Task: estimate the PET-MAD-S 1.6+D3(BJ) (machine-learned potential) result for Al5P2As3 in Imm2.
Answer: Debye temperature derived from elastic moduli 433.9 K

Task: estimate the PBE result for Pb3S2Se in I4/mmm.
Answer: Debye temperature derived from elastic moduli 211.3 K

Task: estimate the LDA result for tetragonal CuZn2ScSe4 in I-42m, No. 121.
Answer: Debye temperature derived from elastic moduli 228.3 K

Q: What does PET-MAD-S 1.6 (machine-learned potential) give for trigonal ordered HfTa0.5Nb0.5N2 in P3m1, No. 156 (P3m1 chemical order, 10% hetero-pairs)?
A: The Debye temperature derived from elastic moduli is 553.4 K.

In the lab, Si3N4 (phase not stated) shows a Debye temperature of 1150 K.
Q: What does r2SCAN give for beta-trisilicon tetranitride?
A: The Debye temperature derived from elastic moduli is 973.7 K.

Task: estimate the r2SCAN result for tetragonal HfAl in P4/mmm, No. 123.
Answer: Debye temperature derived from elastic moduli 346.3 K

When TiO2 (phase not stated) is measured, the Debye temperature is 782 K.
Task: estimate the PBE result for baddeleyite-type TiO2 in P21/c.
Answer: Debye temperature derived from elastic moduli 644.1 K

Q: What does GFN1-xTB (tight binding) give for orthorhombic ordered Sn0.125Si0.875 in Amm2, No. 38?
A: The Debye temperature derived from elastic moduli is 435.0 K.

As measured, SnO2 (rutile, P42/mnm) has a Debye temperature of 554.8 K (298 K, from elastic constants, Hill average of measured single-crystal constants).
Q: What does rigid-ion Morse (force field) give for alpha-PbO2-type tin(IV) oxide in Pbcn, No. 60?
A: The Debye temperature derived from elastic moduli is 575.9 K.

Task: estimate the PBEsol result for SrAlSnH in P3m1.
Answer: Debye temperature derived from elastic moduli 322.4 K

Q: What does PBEsol give for trigonal ordered Hg0.5Zn0.5S in P3m1, No. 156?
A: The Debye temperature derived from elastic moduli is 227.0 K.

Task: estimate the PBEsol result for trigonal ordered Cs0.5K0.5I in P-3m1, No. 164.
Answer: Debye temperature derived from elastic moduli 107.2 K

When AlN (P63mc) is measured, the Debye temperature is 1150 K (298 K).
Task: estimate the PBEsol result for wurtzite aluminium nitride in P63mc, No. 186.
Answer: Debye temperature derived from elastic moduli 918.8 K

Q: What does LDA give for In2AlAs3 in I-4m2?
A: The Debye temperature derived from elastic moduli is 280.4 K.

Task: estimate the PBE+D3 result for tetragonal Li4PbSe2I2 in P4/mmm, No. 123.
Answer: Debye temperature derived from elastic moduli 177.9 K

Task: estimate the PBE result for orthorhombic CoAuSn8 in C222, No. 21.
Answer: Debye temperature derived from elastic moduli 205.4 K

Q: What does PBEsol give for orthorhombic titanium orthosilicate in F222, No. 22?
A: The Debye temperature derived from elastic moduli is 415.7 K.

Task: estimate the PBE result for orthorhombic Lu2InN3 in Immm, No. 71.
Answer: Debye temperature derived from elastic moduli 449.4 K

In experiments on GaN (P63mc), the Debye temperature is 600 K (wurtzite).
Q: What does AM05 give for alpha-gallium mononitride?
A: The Debye temperature derived from elastic moduli is 616.9 K.

Task: estimate the PBE result for orthorhombic ordered Mg0.5Cd0.5Se0.75Te0.25 in Pmm2, No. 25.
Answer: Debye temperature derived from elastic moduli 196.6 K

Task: estimate the PET-OMat-S (machine-learned potential) result for orthorhombic InGaAlSb3 in Pmm2, No. 25.
Answer: Debye temperature derived from elastic moduli 224.0 K

Q: What does PET-MAD-S 1.6 (machine-learned potential) give for In6AsSb5 in Cm?
A: The Debye temperature derived from elastic moduli is 199.3 K.

Task: estimate the PBEsol result for MoTaW2 in P4/mmm.
Answer: Debye temperature derived from elastic moduli 364.5 K

Q: What does PBE give for In3AlN4 in P3m1?
A: The Debye temperature derived from elastic moduli is 428.7 K.